Computed values

zinc(II) sulfide (P3m1)
functional: r2SCAN
band gap pressure coefficient: 58.7 meV/GPa
calculated band gap volume deformation potential: -4.61 eV
calculated hydrostatic deformation potential of the lowest direct gap (dE/d ln V): -4.61 eV
inverse volume compressibility: 78.5 GPa
measured: ZnS (zincblende, F-43m): bulk modulus 77.6 GPa; ZnS (β, F-43m): pressure slope of the gap 57 meV/GPa

C11H14O4 (P21)
functional: r²SCAN+rVV10
elastic modulus c46: -0.9 GPa

YIr₂B₂ (Fddd)
functional: r2SCAN
real part ε1 of the complex permittivity for 633 nm light: 7.0
ε2 at 633 nm: 9.6

TaMoSb (P4/nmm)
functional: r²SCAN+rVV10
imaginary part of the interband dielectric function at 3 eV: 18
imaginary part of the interband dielectric function at 5 eV: 15

MoFe₃ (P4/mmm)
functional: r2SCAN
imaginary part of the interband dielectric function at 3 eV: 24
imaginary part of the interband dielectric function at 5 eV: 9.2

LaMgCu5 (Pnma)
functional: r2SCAN
volume per atom: 16 Å³ per atom

CsSrCuBr₄ (P2₁/m)
functional: HSE06
calculated Eg^dir: 4.13 eV
calculated electronic band gap Eg with SOC included: 4.05 eV

Sr2CaPt4Sb3 (P-4m2)
functional: r2SCAN
CIELAB lightness: 73
CIELAB a*: 3
b* (CIELAB color): 9
C*ab: 9

PbMgMnCl₆ (P3̄1c)
functional: r²SCAN+U+rVV10 shifted to the HSE06 gap
photon energy at which the direct absorption coefficient reaches 1 μm⁻¹: 4.78 eV
calculated absorption onset relative to the band gap: 0.07 eV
photon energy at which the direct absorption coefficient reaches 10 μm⁻¹: 4.98 eV
direct optical absorption coefficient α at λ = 589 nm: 0.00 per μm
maximum theoretical PV efficiency for a 0.5-micrometer-thick absorber (direct absorption only): 0.0 %

RuPd2Pt (P4mm)
functional: r2SCAN
total magnetic moment per atom: 0.0 Bohr magnetons per atom

Ba₃AlAs₃ (Pnma)
functional: r²SCAN+rVV10
valence-band separation Ev1 − Ev2: 0.00 eV

K₃CaMn₂Br₉ (P3̄m1)
functional: r²SCAN+U+rVV10 shifted to the HSE06 gap
photon energy at which the direct absorption coefficient reaches 1 μm⁻¹: 4.97 eV
calculated absorption onset relative to the band gap: 0.13 eV
photon energy at which the direct absorption coefficient reaches 10 μm⁻¹: 5.06 eV
direct optical absorption coefficient α at λ = 589 nm: 0.00 per μm
maximum theoretical PV efficiency for a 0.5-micrometer-thick absorber (direct absorption only): 0.0 %